Calculated properties

| crystal | space group | system | method | calculated band gap [eV] | experiment |
|---|---|---|---|---|---|
| NiPdZr4 | I422, tetragonal | - | PBEsol | 0.00 | - |
| AuAgCs8Br6 | Immm, orthorhombic | - | vdW-DF-C09 | 2.42 | - |
| alpha-W | - | - | HSE06 | 0.00 | band gap 0 eV (a metal, no gap) |
| Pb4H6Cl10Si4 | P-1, triclinic | at 3 GPa | HSE06+D3(BJ) | 2.40 | - |
| CuCdAlTe3 | Cm | - | r2SCAN50 | 3.89 | - |
| FeB | P-6m2 | +1.5% uniaxial strain along [1-100], other dimensions held | HSE06 | 0.00 | unstrained FeB (Pnma): band gap 0 eV (a metal, no gap) |
| monoclinic Pt3Si | - | - | PBEsol | 0.00 | - |
| Pt2TiSe5Te | Cm, monoclinic | on the lattice of ZrPt2Se5Te | BEEF-vdW | 0.23 | - |
| TaSn2MnO8 | Immm, orthorhombic | - | HSE06 | 2.30 | - |
| Ni3IrCa2P4 | P-4m2, tetragonal | - | HSE06 | 0.00 | - |
| C8H6N2S6 | P21/c | at 1 GPa | DSH | 1.41 | - |
| Ga2S3 | I41md, tetragonal | - | HSE06 | 3.74 | Ga2S3 (Cc): band gap 3.4 eV |